Simulation summary

r2SCAN+rVV10 run on OH-terminated α-cristobalite SiO2(101) with 4.9 single Si-OH groups per nm², band of the Si-O stretch of OH bonded to Si (mixed with the motion of the slab's own bonds; bend of OH bonded to Si; the higher in wavenumber of 2 such; 5 modes per cell) at the reacting site after the step O-H* + HfCp2Cl2 → O-Hf(C5H5)2Cl* + HCl, in-plane cell area of 1.6 nm² (remark: such values missed their lab check in r2SCAN+rVV10; the product may have lower forms) finished: intensity-weighted average harmonic wavenumber = 961 cm^-1, harmonic frequency ω of the deuterated analog (D for H) = 936 cm^-1
GGA-PBEsol run on bare Si(001)-2×1, band of the bend of OH bonded to Si (mixed with the Si-O stretch of OH bonded to Si; one mode per cell) at the reacting site after the step H2O(g) → OH* + H* (at the two atoms of one dimer (bare Si and bare Ge)), in-plane cell area of 2.4 nm² (remark: the product may have lower forms) finished: harmonic wavenumber = 778 cm^-1
GGA-PBEsol run on NH2/NH-terminated β-Si3N4(0001) (6.0 NH2 nm⁻², 6.0 NH nm⁻²), band of the free N-H stretch of hydrogen-bonded NH2 bonded to Hf and Si (the higher in wavenumber of 2 such; one mode per cell) at the reacting site before the step N-H* + N-Hf(NH2)3* → (N)2Hf(NH2)2* + NH3 (earlier: HfCl4 binds at N-H and loses Cl as HCl, then NH3 replaces the grafted group's Cl with NH2, releasing HCl (three times)), in-plane cell area of 1.5 nm² (remark: such values missed their lab check in r2SCAN+rVV10) finished: harmonic wavenumber = 3468 cm^-1